| compound | space group | case | theory | remark | result |
|---|---|---|---|---|---|
| Ba5Mg | P4/mmm | - | r²SCAN | - | cell parameter a 4.437 angstrom; unit-cell parameter c 17.97 angstrom; mass density 3.338 g/cm³; average nearest-neighbor distance ⟨dNN⟩ 4.103 angstrom; minimum atomic pair distance r_min 3.768 angstrom |
| Nb2GaC | R3m | - | r²SCAN | - | cell parameter a 3.113 angstrom; unit-cell parameter c 20.57 angstrom |
| TiTcPtAl | F-43m | - | r²SCAN | - | cell parameter a 6.129 angstrom |
| GaAl4P2As3 | Cm | - | r²SCAN | - | cell parameter a 13.12 angstrom; b-axis length 11.86 angstrom; unit-cell parameter c 9.688 angstrom |
| BaIr2In5 | Immm | - | r²SCAN | - | cell parameter a 4.426 angstrom; b-axis length 7.831 angstrom; unit-cell parameter c 11.26 angstrom; mass density 9.329 g/cm³; average nearest-neighbor distance ⟨dNN⟩ 2.770 angstrom; minimum atomic pair distance r_min 2.576 angstrom |
| Ga6NP5 | C222 | - | r²SCAN | - | cell parameter a 5.302 angstrom; b-axis length 15.80 angstrom; unit-cell parameter c 5.297 angstrom |
| ZrTiPd2Cu2In2 | P-4m2 | - | r²SCAN | - | cell parameter a 4.514 angstrom; unit-cell parameter c 6.447 angstrom |
| KNaLaNbO5 | P4/nmm | Ru incorporated on the Nb sublattice, 1/4 substitution | r²SCAN | - | cell parameter a 5.799 angstrom; unit-cell parameter c 8.217 angstrom; mean distance between the dopant and its 5 nearest neighbours 1.914 angstrom; ΔV/V (per-atom volumes) -0.553 % |
| Zr2Ti3C5 | Immm | Sc incorporated on the Ti sublattice (site 2 of 2), 1/15 substitution | r²SCAN | - | cell parameter a 3.182 angstrom; b-axis length 4.525 angstrom; unit-cell parameter c 15.91 angstrom; mean distance between the dopant and its 6 nearest neighbours 2.270 angstrom; ΔV/V (per-atom volumes) 0.813 % |
| Ag3Ga2 | - | (0001) film, about 11 Å thick | GGA-PBEsol | - | cell parameter a 7.431 angstrom; average nearest-neighbor distance ⟨dNN⟩ 2.610 angstrom; vertical height h between the lowest and highest atoms 8.622 angstrom |
| wurtzite-stannite Cu2HgSiS4 | - | Sb incorporated on the S sublattice (site 3 of 3), 1/16 substitution | HSE | - | cell parameter a 7.748 angstrom; b-axis length 6.562 angstrom; unit-cell parameter c 6.320 angstrom; mean distance between the dopant and its 4 nearest neighbours 2.589 angstrom; ΔV/V (per-atom volumes) 2.734 % |
| Hf5ZrTi2N4 | P1 | F incorporated on the N sublattice (next to 3 Hf, 2 Ti and 1 Zr), 1/12 substitution | r²SCAN | doubtful: the cell may not be fully relaxed | cell parameter a 5.283 angstrom; b-axis length 6.147 angstrom; unit-cell parameter c 6.148 angstrom |